Computed values

When a B$_{i}$ center in quartz (SiO$_{2}$) (#154) (charge -1, C1 symmetry, atom: the defect's B, with 1 O and 2 Si as neighbours) is calculated with r²SCAN, the on-site force constant (stiffest axis, with all other atoms held) is 52.9 eV/Å², the on-site force constant (middle axis, with all other atoms held) is 28.3 eV/Å² and the on-site force constant (softest axis, with all other atoms held) is 9.22 eV/Å². When the (H$_{i}$–O$_{i}$) defect complex in diamond cubic Si (#227) (charge +1, Cs symmetry, atom: the defect's H, with 2 Si as neighbours) is calculated with r²SCAN, the on-site force constant (stiffest axis, with all other atoms held) is 13.9 eV/Å², the on-site force constant (middle axis, with all other atoms held) is 4.12 eV/Å², the on-site force constant (softest axis, with all other atoms held) is 0.71 eV/Å² and the harmonic zero-point energy with H less that with D is 61 meV.